Simulation summary

AlCoFeTi in F-43m, (210) slab, without spin polarization
functional: r2SCAN+rVV10
surface energy: 3.55 J/m²

NZr4 in P-3m1, (01-13) slab
functional: r2SCAN
surface energy: 1.78 J/m²

CrFe3O8Zn2 in R-3m, (11-23) slab
functional: r2SCAN+U
remark: may be polar
surface energy: 1.49 J/m²

GeMg2Rh in P6_3/mmc, (0001) slab
functional: r2SCAN+rVV10
surface energy: 1.00 J/m²

GaS3Si in P-31m, (0001) slab
functional: r2SCAN+rVV10
surface energy: 0.14 J/m²

Ba2YReO6 in Fm-3m, (110) surface
functional: r2SCAN
surface energy: 1.26 J/m²

AuRbTe in P6_3/mmc, (11-24) slab
functional: r2SCAN+rVV10
surface energy: 0.33 J/m²

Li2Se3Sn in Cc, (100) slab
functional: r2SCAN
remark: may be polar
surface energy: 0.39 J/m²

cubic AgIn5S8, (310) slab
functional: r2SCAN+rVV10
remark: perhaps lowered by a distortion
surface energy: 0.65 J/m²

Hf8N2O in C2/m, (11-1) slab
functional: r2SCAN
surface energy: 2.23 J/m²

Si2SeS in P21/m, (10-3) surface
functional: r2SCAN+rVV10
surface energy: 0.53 J/m²

Mo7Tc in Im-3m, (411) slab
functional: r2SCAN
surface energy: 3.28 J/m²

SrMo5O8 in P21/c, (011) surface
functional: r2SCAN
surface energy: 1.11 J/m²

Li2BaSi in Pmmn, (010) surface
functional: r2SCAN
surface energy: 0.58 J/m²

Ruddlesden-Popper O4Sr2Ti, (110) slab
functional: r2SCAN+rVV10
surface energy: 1.20 J/m²

Bi3SbTe2 in C2/c, (10-1) surface
functional: r2SCAN+rVV10
surface energy: 0.37 J/m²

N2SiSr in P2_1/c, (100) slab
functional: r2SCAN+rVV10
surface energy: 0.84 J/m²

L12 Cu3Pd, (100) slab
functional: r2SCAN
surface energy: 1.75 J/m²

LaGeH in Cmcm, (001) surface
functional: r2SCAN
surface energy: 0.94 J/m²

GaTi3Zn2 in Cmmm, (131) slab
functional: PBEsol
surface energy: 1.94 J/m²

Lu2O6U in P321, (01-11) slab
functional: r2SCAN
surface energy: 1.09 J/m²

NTi2Zr in P6_3/mmc, (20-23) slab
functional: r2SCAN
surface energy: 1.97 J/m²

ZrSn4O10 in P-1, (-112) surface
functional: r2SCAN
surface energy: 1.35 J/m²

MnSiO3 in C2/c, (11-1) surface
functional: r2SCAN+U
surface energy: 1.14 J/m²